Relaxed structures from a DFT study of CH3 adsorbed on Ni-terminated δ-Ni2Si(100) (axes b < a < c) precovered with 2.9 PF3 per nm²

They can include metastable forms and reference structures, such as a clean host or a free molecule. Learned potentials proposed many of the starting structures, and made any amorphous part.

A slab (CF9H3Ni48P3Si24), relaxed in rev-vdW-DF2 with the first 32 atoms held:
88
Lattice="10.2355 0 0 -0.551 10.2207 0 0 0 22.5" pbc="T T F"
Ni 0.311 1.679 6
Ni 7.85 4.234 6
Ni 5.154 6.789 6
Ni 2.457 9.344 6
Ni 4.737 0.949 6.646
Ni 2.041 3.504 6.646
Ni 9.58 6.059 6.646
Ni 6.883 8.614 6.646
Si 9.008 0.055 6.872
Si 6.311 2.61 6.872
Si 3.615 5.165 6.872
Si 0.918 7.72 6.872
Si 2.542 1.332 7.232
Si -0.155 3.887 7.232
Si 7.384 6.443 7.232
Si 4.687 8.998 7.232
Ni 8.507 2.226 7.459
Ni 5.81 4.782 7.459
Ni 3.114 7.337 7.459
Ni 0.417 9.892 7.459
Ni 6.777 0.401 8.104
Ni 4.081 2.956 8.104
Ni 1.384 5.511 8.104
Ni 8.923 8.067 8.104
Ni 0.762 2.154 8.508
Ni 8.3 4.709 8.508
Ni 5.604 7.264 8.508
Ni 2.907 9.819 8.508
Ni 9.268 0.329 9.154
Ni 6.571 2.884 9.154
Ni 3.874 5.439 9.154
Ni 1.178 7.994 9.154
Si 4.996 1.223 9.314
Si 2.289 3.772 9.299
Si 9.834 6.322 9.299
Si 7.143 8.888 9.314
Si 8.723 2.455 9.788
Si 6.041 5.009 9.796
Si 3.343 7.579 9.779
Si 0.631 10.135 9.796
Ni 2.774 1.575 9.9
Ni 0.078 4.133 9.944
Ni 7.614 6.688 9.9
Ni 4.92 9.243 9.903
Ni 1.805 5.955 10.541
Ni 7.162 0.807 10.565
Ni 4.484 3.389 10.565
Ni 9.333 8.493 10.565
Ni 0.344 1.742 11.065
Ni 7.911 4.271 11.065
Ni 5.194 6.82 11.052
Ni 2.486 9.386 11.052
Ni 4.704 0.943 11.532
Ni 2.022 3.499 11.513
Ni 9.576 6.04 11.513
Ni 6.879 8.581 11.532
Si 3.574 5.113 12.117
Si 0.868 7.677 12.118
Si 2.521 1.343 12.226
Ni 8.45 2.166 12.197
Si 6.228 2.532 12.232
Ni 5.81 4.757 12.241
Si 7.396 6.422 12.226
Ni 3.093 7.315 12.235
Si 4.67 8.979 12.195
Ni 0.392 9.89 12.242
Si 8.383 10.188 12.233
Si -0.199 3.841 12.306
Ni 1.364 5.491 12.872
Ni 6.721 0.342 12.956
Ni 4.033 2.963 12.958
Ni 8.931 8.02 12.958
C 0.167 4.228 14.202
H 0.917 5.02 14.551
H 0.524 3.292 14.655
H 9.448 4.536 14.654
P 6.445 0.051 14.989
P 3.919 3.25 15.009
P 9.223 7.918 15.009
F 3.445 4.663 15.546
F 0.423 7.52 15.546
F 4.992 0.239 15.583
F 6.16 8.83 15.583
F 2.945 2.371 15.894
F 5.217 3.124 15.9
F 8.397 6.898 15.892
F 9.027 9.206 15.902
F 7.237 0.886 16.066

A slab (CF9H3Ni48P3Si24), relaxed in rev-vdW-DF2 with the first 32 atoms held:
88
Lattice="10.2355 0 0 -0.551 10.2207 0 0 0 22.5" pbc="T T F"
Ni 0.311 1.679 6
Ni 7.85 4.234 6
Ni 5.154 6.789 6
Ni 2.457 9.344 6
Ni 4.737 0.949 6.646
Ni 2.041 3.504 6.646
Ni 9.58 6.059 6.646
Ni 6.883 8.614 6.646
Si 9.008 0.055 6.872
Si 6.311 2.61 6.872
Si 3.615 5.165 6.872
Si 0.918 7.72 6.872
Si 2.542 1.332 7.232
Si -0.155 3.887 7.232
Si 7.384 6.443 7.232
Si 4.687 8.998 7.232
Ni 8.507 2.226 7.459
Ni 5.81 4.782 7.459
Ni 3.114 7.337 7.459
Ni 0.417 9.892 7.459
Ni 6.777 0.401 8.104
Ni 4.081 2.956 8.104
Ni 1.384 5.511 8.104
Ni 8.923 8.067 8.104
Ni 0.762 2.154 8.508
Ni 8.3 4.709 8.508
Ni 5.604 7.264 8.508
Ni 2.907 9.819 8.508
Ni 9.268 0.329 9.154
Ni 6.571 2.884 9.154
Ni 3.874 5.439 9.154
Ni 1.178 7.994 9.154
Si 4.991 1.217 9.287
Si 2.293 3.782 9.323
Si 9.844 6.326 9.323
Si 7.137 8.882 9.287
Si 8.751 2.484 9.737
Si 6.04 5.022 9.796
Si 3.338 7.574 9.792
Si 0.645 10.134 9.796
Ni 2.774 1.582 9.908
Ni 0.079 4.134 9.938
Ni 7.621 6.688 9.908
Ni 4.926 9.25 9.896
Ni 7.235 0.884 10.55
Ni 4.468 3.397 10.558
Ni 1.794 5.944 10.572
Ni 9.342 8.477 10.558
Ni 0.257 1.716 11.088
Ni 7.891 4.182 11.088
Ni 5.196 6.846 11.05
Ni 2.511 9.39 11.05
Ni 4.751 0.924 11.505
Ni 2.012 3.471 11.545
Ni 9.549 6.029 11.545
Ni 6.858 8.626 11.505
Si 8.971 0.008 12.06
Si 6.267 2.57 12.059
Si 2.531 1.312 12.212
Ni 5.78 4.776 12.232
Si 3.541 5.085 12.198
Si 7.365 6.431 12.211
Ni 3.1 7.323 12.234
Si 0.843 7.643 12.199
Si 4.695 9.006 12.23
Ni 0.413 9.861 12.231
Si -0.178 3.862 12.266
Ni 8.465 2.183 12.565
Ni 6.794 0.419 12.95
Ni 4.082 2.892 12.934
Ni 8.859 8.064 12.933
Ni 1.363 5.489 12.964
C 7.864 1.545 14.418
H 7.117 0.756 14.753
H 8.821 1.241 14.864
H 7.511 2.483 14.867
P 4.1 2.496 14.968
P 1.543 5.677 15.025
P 8.462 8.057 14.968
F 4.528 1.043 15.43
F 6.988 8.405 15.43
F 2.962 5.456 15.687
F 1.244 7.082 15.689
F 2.757 2.579 15.795
F 8.617 6.718 15.791
F 5.031 3.306 15.953
F 0.697 4.782 16.01
F 9.22 9.028 15.956

A slab (CF9H3Ni48P3Si24), relaxed in rev-vdW-DF2 with the first 32 atoms held:
88
Lattice="10.2355 0 0 -0.551 10.2207 0 0 0 22.5" pbc="T T F"
Ni 0.311 1.679 6
Ni 7.85 4.234 6
Ni 5.154 6.789 6
Ni 2.457 9.344 6
Ni 4.737 0.949 6.646
Ni 2.041 3.504 6.646
Ni 9.58 6.059 6.646
Ni 6.883 8.614 6.646
Si 9.008 0.055 6.872
Si 6.311 2.61 6.872
Si 3.615 5.165 6.872
Si 0.918 7.72 6.872
Si 2.542 1.332 7.232
Si -0.155 3.887 7.232
Si 7.384 6.443 7.232
Si 4.687 8.998 7.232
Ni 8.507 2.226 7.459
Ni 5.81 4.782 7.459
Ni 3.114 7.337 7.459
Ni 0.417 9.892 7.459
Ni 6.777 0.401 8.104
Ni 4.081 2.956 8.104
Ni 1.384 5.511 8.104
Ni 8.923 8.067 8.104
Ni 0.762 2.154 8.508
Ni 8.3 4.709 8.508
Ni 5.604 7.264 8.508
Ni 2.907 9.819 8.508
Ni 9.268 0.329 9.154
Ni 6.571 2.884 9.154
Ni 3.874 5.439 9.154
Ni 1.178 7.994 9.154
Si 4.997 1.217 9.322
Si 2.292 3.773 9.3
Si 9.835 6.324 9.3
Si 7.137 8.887 9.322
Si 8.731 2.463 9.773
Si 6.036 5.016 9.794
Si 3.34 7.575 9.787
Si 0.639 10.131 9.794
Ni 2.78 1.574 9.905
Ni 0.084 4.139 9.935
Ni 7.613 6.694 9.905
Ni 4.911 9.234 9.928
Ni 7.161 0.806 10.543
Ni 4.478 3.396 10.569
Ni 1.806 5.957 10.551
Ni 9.341 8.488 10.569
Ni 0.36 1.74 11.052
Ni 7.909 4.286 11.052
Ni 5.19 6.829 11.055
Ni 2.495 9.383 11.055
Ni 4.715 0.93 11.549
Ni 2.031 3.504 11.515
Ni 9.58 6.05 11.514
Ni 6.866 8.591 11.549
Ni 8.458 2.175 12.147
Si 6.233 2.553 12.142
Si 8.404 10.194 12.141
Si 2.528 1.343 12.231
Ni 5.806 4.769 12.237
Si 3.566 5.111 12.182
Si 7.396 6.43 12.231
Ni 3.098 7.32 12.246
Si 0.867 7.669 12.18
Ni 0.405 9.887 12.236
Si -0.201 3.84 12.272
Si 4.689 8.999 12.268
Ni 1.357 5.483 12.893
Ni 6.779 0.403 12.963
Ni 4.046 2.952 12.964
Ni 8.921 8.032 12.964
C 0.105 4.165 14.162
H 0.848 4.945 14.546
H 0.452 3.219 14.597
H 9.378 4.466 14.596
P 7.165 0.81 14.969
P 3.942 3.109 15.031
P 9.097 7.945 15.03
F 8.659 0.681 15.483
F 6.95 2.293 15.486
F 2.593 3.561 15.727
F 9.634 6.628 15.727
F 4.886 4.126 15.779
F -0.173 8.951 15.767
F 4.195 1.834 15.928
F 7.817 8.125 15.937
F 6.458 0.058 16.16

A slab (CF9H3Ni48P3Si24), relaxed in rev-vdW-DF2 with the first 32 atoms held:
88
Lattice="10.2355 0 0 -0.551 10.2207 0 0 0 22.5" pbc="T T F"
Ni 0.311 1.679 6
Ni 7.85 4.234 6
Ni 5.154 6.789 6
Ni 2.457 9.344 6
Ni 4.737 0.949 6.646
Ni 2.041 3.504 6.646
Ni 9.58 6.059 6.646
Ni 6.883 8.614 6.646
Si 9.008 0.055 6.872
Si 6.311 2.61 6.872
Si 3.615 5.165 6.872
Si 0.918 7.72 6.872
Si 2.542 1.332 7.232
Si -0.155 3.887 7.232
Si 7.384 6.443 7.232
Si 4.687 8.998 7.232
Ni 8.507 2.226 7.459
Ni 5.81 4.782 7.459
Ni 3.114 7.337 7.459
Ni 0.417 9.892 7.459
Ni 6.777 0.401 8.104
Ni 4.081 2.956 8.104
Ni 1.384 5.511 8.104
Ni 8.923 8.067 8.104
Ni 0.762 2.154 8.508
Ni 8.3 4.709 8.508
Ni 5.604 7.264 8.508
Ni 2.907 9.819 8.508
Ni 9.268 0.329 9.154
Ni 6.571 2.884 9.154
Ni 3.874 5.439 9.154
Ni 1.178 7.994 9.154
Si 5.001 1.221 9.319
Si 2.295 3.78 9.305
Si 9.823 6.332 9.331
Si 7.146 8.872 9.35
Si 8.725 2.46 9.79
Si 6.031 5.017 9.799
Si 3.345 7.574 9.781
Si 0.65 10.138 9.787
Ni 2.787 1.59 9.899
Ni 0.073 4.137 9.904
Ni 4.924 9.241 9.921
Ni 7.606 6.677 9.985
Ni 1.785 5.961 10.528
Ni 7.191 0.803 10.566
Ni 4.491 3.412 10.599
Ni 9.349 8.5 10.557
Ni 0.342 1.728 11.041
Ni 7.894 4.284 11.015
Ni 5.211 6.841 11.022
Ni 2.507 9.379 11.042
Ni 4.724 0.917 11.54
Ni 1.996 3.489 11.518
Ni 9.543 6.047 11.569
Ni 6.889 8.582 11.595
Si 0.897 7.669 12.147
Si 8.962 0.01 12.178
Si 2.531 1.319 12.201
Ni 8.476 2.22 12.215
Si 6.232 2.532 12.158
Si -0.193 3.893 12.238
Si 3.532 5.087 12.18
Ni 3.119 7.307 12.22
Ni 0.419 9.894 12.221
Ni 5.774 4.741 12.257
Si 4.711 8.979 12.259
Si 7.401 6.458 12.407
Ni 1.352 5.486 12.87
Ni 8.992 8.096 12.944
Ni 6.773 0.401 12.973
Ni 4.001 2.905 12.968
H 5.935 4.913 14.114
C 6.718 5.725 14.071
H 7.579 5.297 14.607
H 6.272 6.564 14.624
P 6.958 0.629 15.026
P 3.541 2.941 14.99
P 9.318 7.908 14.98
F 2.066 3.352 15.39
F -0.217 6.577 15.487
F 8.401 0.545 15.671
F 6.54 2.007 15.687
F 0.027 8.933 15.718
F 3.631 1.623 15.855
F 4.299 3.917 15.978
F 8.127 7.911 16.023
F 5.662 9.89 16.034
